HSE06 ΔSCF on r²SCAN+rVV10 geometries run on bare (0001) surface of α-Al2O3, surface Al atom (bonded to 3 O, and to As of the adsorbate; 0.2 Å above the adsorbate-free surface's top heavy atom) beside intact adsorbed AsH3, at a coverage of 0.73/nm² (remark: its lab check passed, but had no case like this; its calibration, in a metal, may not carry over) finished: Al 2p3/2 XPS binding energy referred to the vacuum level of the surface before adsorption and calibrated to a single measured peak = 78.44 eV